First-principles data

We ran DFT-r2SCAN on an Au2 Ba1 Mg1 Zn1(100) slab in I-4m2 (4.3 Å thick film) and found that its electronic DOS in a window of about ±0.2 eV centered on the Fermi energy is 0.414 states/eV per atom.
When Ba1 Ga2 Ge2 in Cmcm is calculated with r2SCAN+D3(BJ)+SOC, the electronic DOS in a window of about ±0.2 eV centered on the Fermi energy is 0.119 states/eV per atom.
When a Mn1 Ru1 Sc1 Si2(100) slab in I-4m2 (7.7 Å thick film) is calculated with DFT-r2SCAN, the electronic DOS in a window of about ±0.2 eV centered on the Fermi energy is 0.485 states/eV per atom, the spin polarization near the Fermi level is 8.50 % and the highest spin magnetic moment among all atomic sites is 3.672 μB.
When an Au1 Ba1 Mg2(001) slab in Cmcm (12.6 Å thick film) is calculated with r2SCAN+SOC, the electronic DOS in a window of about ±0.2 eV centered on the Fermi energy is 0.577 states/eV per atom.
We ran MS-B86bl on a Cu1 S1 Sc2(110) slab in Cmcm (10.5 Å thick film) and found that its electronic DOS in a window of about ±0.2 eV centered on the Fermi energy is 0.695 states/eV per atom.
When a (100) slab of As1 Rh1 V1 (approx. thickness 12 Å, Bi instead of the outermost As) is calculated with DFT-PBEsol, the electronic DOS in a window of about ±0.2 eV centered on the Fermi energy is 0.705 states/eV per atom, the spin polarization near the Fermi level is 12.67 % and the highest spin magnetic moment among all atomic sites is 0.948 μB.
When Mg1 Pt2 Si2 in C2/m is calculated with DFT-r2SCAN, the electronic DOS in a window of about ±0.2 eV centered on the Fermi energy is 0.259 states/eV per atom.
We ran mBEEF on the (110) surface of Mg8La in I4/mmm (13.6 Å film) and found that its electronic DOS in a window of about ±0.2 eV centered on the Fermi energy is 0.590 states/eV per atom.
When the (110) surface of TaO in Pm-3m (6.9 Å film) is calculated with DFT-r2SCAN, the electronic DOS in a window of about ±0.2 eV centered on the Fermi energy is 0.528 states/eV per atom.
We ran DFT (LDA) on a Fe2 Mg1 Sc3(101) slab in P4/mmm (11.9 Å thick film) (remark: doubtful: the result may owe much to the strain of another method's geometry) and found that its electronic DOS in a window of about ±0.2 eV centered on the Fermi energy is 1.108 states/eV per atom and its spin polarization near the Fermi level is -26.79 %.
When P1 Sb1 in P-1 is calculated with DFT (LDA), the electronic DOS in a window of about ±0.2 eV centered on the Fermi energy is 0.189 states/eV per atom and the average Fermi velocity is 9.141 10⁵ m/s.
We ran WC on a Co1 Fe2 Ni3(010) slab in Cmmm (5.2 Å thick film) and found that its electronic DOS in a window of about ±0.2 eV centered on the Fermi energy is 1.006 states/eV per atom and its highest spin magnetic moment among all atomic sites is 3.122 μB.
When the (100) surface of SrPd4Bi2 in P42/mnm (12.3 Å film) is calculated with BEEF-vdW (remark: doubtful), the electronic DOS in a window of about ±0.2 eV centered on the Fermi energy is 0.603 states/eV per atom.
We ran r2SCAN+SOC on a Ge1 Si5 W3(110) slab in I4mm (9.1 Å thick film) and found that its electronic DOS in a window of about ±0.2 eV centered on the Fermi energy is 0.438 states/eV per atom.
We ran DFT-r2SCAN on Ti1 Zn6 in R-3m and found that its electronic DOS in a window of about ±0.2 eV centered on the Fermi energy is 0.437 states/eV per atom.
When the (110) surface of NbW4Mo5 in P4/mmm (8.9 Å film) is calculated with DFT-HSE06, the electronic DOS in a window of about ±0.2 eV centered on the Fermi energy is 0.551 states/eV per atom.